Calculated properties

## second TS in the oxidation of the Si-Ge linkage of the Si(OH)₃-GeH₃ SiGe cluster by H₂SO₅ in aqueous solution, 3 further explicit waters, etchant at 1 mol/L, its parts already together, multistep oxidation; at this point: Ge-O forms, Si-Ge breaks, O-O breaks and 2 H transfers
ωB97M-V/SMD//B3LYP-D4 results
Wiberg bond order between the central Si and the leaving Ge: 0.69
IAO partial charge of the central Si: 1.61 e
IAO partial charge of the leaving germanium atom: 0.18 e

## Ni(CH₂CHCH₂)₂ adsorbed on Ni-terminated δ-Ni₂Si(100) (axes b < a < c) precovered with 7.6 H per nm², cell cross-section 1.05 nm^2
optB88-vdW//rev-vdW-DF2 results
remark: the same calculation in rev-vdW-DF2 missed its lab check on clean surfaces
ΔE_ads (negative for stable adsorption): -2.44 eV

## atomic W adsorbate on Si-terminated tetragonal WSi₂(112) with a preadsorbed CH density of 4.8 per nm², cell cross-section 1.24 nm^2
rev-vdW-DF2 results
remark: the layer rearranges into a higher form than its reference, and a lower one may exist
net atoms-in-molecules (AIM) charge of the adsorbate: 0.80 e
adsorption-induced work function change: 0.10 eV
upper end of the adsorbate's harmonic vibrational spectrum: 233 cm⁻¹

## amorphous In-Ga-O with In:Ga = 1:1, O atom (neighbours Ga at 1.82 Å (which has 4 O), Ga at 2.08 Å (4 O), In at 2.15 Å (6 O), In at 2.27 Å (6 O); 2.36 Å from the defect) at an O vacancy (charge 0; the missing O was bonded to 1 In and 2 Ga; nearest metals In at 1.5 Å, Ga at 1.8 Å, Ga at 2.5 Å, Ga at 3.0 Å and Ga at 3.6 Å)
HSE06 on r2SCAN geometries results
remark: such values missed their lab check; a learned potential made the glass
electric quadrupole coupling constant C_Q of the O-17 nucleus: -3.35 MHz
quadrupolar asymmetry: 0.10

## diamond cubic silicon, substitutional sulfur complexed with substitutional platinum, lowest-energy structure taken separately for each charge
HSE06 results
formation energy change ΔE_form at the VBM for defect charge +1 and a -1.5% hydrostatic change in cell volume: -40 meV
formation energy change ΔE_form at the VBM for defect charge +1 and a +1.5% hydrostatic change in cell volume: 36 meV
E_f(ε) − E_f(0) for charge state q = +1 with E_F at the VBM, biaxial strain ε = -2% in the (001) plane, most favorable orientation: -113 meV
E_f(ε) − E_f(0) for charge state q = +1 with E_F at the VBM, biaxial strain ε = +2% in the (001) plane, most favorable orientation: 92 meV
formation energy at -1% strain under [110] uniaxial stress relative to the unstrained crystal, charge state +1, energetically most favourable orientation, Fermi level at the valence band maximum: -43 meV
formation energy at +1% strain under [110] uniaxial stress relative to the unstrained crystal, charge state +1, energetically most favourable orientation, Fermi level at the valence band maximum: 0 meV

## NbC [Fm-3m], Zn migration by the vacancy mechanism, on Nb's site, paired with a vacancy of Nb
optB86b-vdW on r2SCAN geometries results
remark: not checked against measurements; activation energies built on it missed their lab check
migration energy for three-dimensional diffusion: 4.35 eV
E_saddle,max (solute hops) − E_min (solute–vacancy pair): 0.71 eV

## (101)-oriented alpha-cristobalite SiO₂ with 4.9 Q3 Si-OH surface sites per nm², band of the Si-O stretch of OH bonded to Si (mixed with the bend of OH bonded to Si; motion of the slab's own bonds; 2 modes per cell) at the reacting site after the step O-Mo(NMe2)3* → O-MoH(NMe2)2* + MeN=CH2 (earlier: Mo(NMe2)4 binds at O-H and loses NMe2 as HNMe2), supercell cross-section 1.6 nm²
r2SCAN+rVV10 results
remark: not checked against measurements; the product may have lower forms
IR intensity per cell with the field normal to the surface: 85 km/mol

## free-standing wurtzite (P6_3mc) ZnO(0001) slab with 6 cation layers, 2×2 slab, F⁻ on the positive side and H⁺ on the negative side, each at a coverage of 3 per 36 Å²
r2SCAN+rVV10 results
remark: not checked against measurements
polar displacement at the film centre normalised to bulk, projected on the bulk polarisation direction: 115 %
absolute in-plane polar displacement of the cations with respect to the anions at mid-film: 0.000 Å
relative cation–anion displacement at the centre of the film (positive for cations shifted towards the positive surface): 0.718 Å

## tetragonal germanium dioxide, substitutional nitrogen impurity at the oxygen site complexed with a substitutional nitrogen impurity at the oxygen site, charge -1, C1 symmetry, atom: the defect's N with the longer distance to its nearest Ge, with 3 Ge as neighbours
r2SCAN results
on-site IFC along the stiffest principal axis (rest of the lattice fixed): 35.4 eV/Å²
middle eigenvalue of the on-site force-constant matrix with all other atoms held fixed: 23.9 eV/Å²
on-site IFC (softest axis, other atoms fixed): 8.65 eV/Å²

## adsorbate-free Mo(110), band of the In-C stretch of CH3 bonded to In (one mode per cell) at the reacting site after the step InMe3 → InMe2* + Me*, supercell cross-section 1.1 nm²
r2SCAN+rVV10 results
remark: such values missed their lab check in r2SCAN+rVV10; the product may have lower forms
harmonic wavenumber: 492 cm⁻¹
harmonic frequency of the deuterated isotopologue (D replacing H): 453 cm⁻¹

## Aurivillius-phase strontium bismuth tantalate [#36], substitutional indium impurity at the bismuth site
DD-RSH-CAM results
remark: a lower state may be missing
(0/-2) level relative to the valence band maximum: 3.86 eV
(0/-2) level's depth below the conduction band minimum: 0.57 eV

## gaseous BH2(NCO), name: (isocyanato)borane
binary-encounter-Bethe (BEB) theory on G0W0 levels//ωB97X-D3(BJ) results
remark: not checked against measurements
electron energy E_max at peak ionization cross section: 84 eV